Crystal & Case & Theory & Remark & Atoms-in-molecules (AIM) charge of the reacting Si atom at the transition state [e] & Atoms-in-molecules (AIM) charge of the reacting Hf atom at the transition state [e] \\
\hline
a-SiO$_2$ with a surface OH coverage of 4.1 per nm² & reaction [C2H3O2]* + Hf(OtBu)4 → OtBu* + [C2H3O2]Hf(OtBu)3 (Hf(OtBu)4 = tetrakis(tert-butoxo)hafnium) at a full inhibitor layer of acetic acid (bound by AcOH + OH* → C2H3O2* + H2O; 3.4 per nm²), 1.45 nm² cell & r2SCAN+rVV10 & an unconfirmed saddle; one patch of a glass that a learned potential made; the slab has a lower form & 3.31 & 2.68 \\